Calculated properties

Pt$_{2}$Si in I4/mmm, no. 139, (100) surface, 9.8 Å thick | DFT-PBE | work function: 5.17 eV; vs experimental value: Pt2Si (I4/mmm): work function = 5.6 eV
Rh$_{3}$Al in P6$_{3}$/mmc, no. 194, (0001) surface, 6.5 Å thick | DFT (LDA) | work function: 5.01 eV
SrPtAs in P6$_{3}$/mmc, no. 194, (11-20) surface, 4.3 Å thick | PW91 | work function: 3.50 eV
NiIn$_{2}$ in I4/mcm, no. 140, (101) surface, 6.3 Å thick | DFT-PBE | work function: 4.19 eV
rock-salt YS in Fm-3m, no. 225, (001) surface, 11.1 Å thick | r²SCAN+rVV10 | work function: 2.38 eV
HfTi$_{2}$V$_{2}$N$_{5}$ in Immm, no. 71, (001) surface, 22.4 Å thick | DFT-PBE | work function: 2.77 eV
Co2Ag2Al3 in Cm, (010) surface, 7.1 Å film | SCAN | work function: 4.25 eV
FeB-type LaSi in Pnma, (001) surface, 5.9 Å film | PBE+D3 | work function: 2.87 eV
Fe$_{2}$PCl in P4mm, no. 99, atomically thin sheet, number of layers: 2 | rev-vdW-DF2 (remark: doubtful) | work function: 5.60 eV
YTiGe in P4/nmm, (100) surface, 8.0 Å film | revPBE | work function: 2.74 eV
AuCu3, (111) film, about 11 Å thick, with Ag for the outermost Cu | PBE+D3 | work function: 4.84 eV
Sn$_{3}$GeTe$_{4}$Se$_{4}$, atomically thin sheet | DFT-r2SCAN (remark: doubtful) | work function: 5.13 eV
ZnIn$_{2}$ in I4/mcm, no. 140, (101) surface, 8.7 Å thick | DFT-PBE | work function: 3.93 eV
ZrGa$_{2}$ in Cmmm, no. 65, (010) surface, 6.5 Å thick | DFT-PBE | work function: 3.93 eV
CuTe, antimony at the tellurium position in a sheet, 1 of 16 replaced | DFT-r2SCAN | work function: 4.70 eV
VMo2GeSi5 in Cm, (010) surface, 9.0 Å film | DFT-r2SCAN (remark: doubtful) | work function: 4.20 eV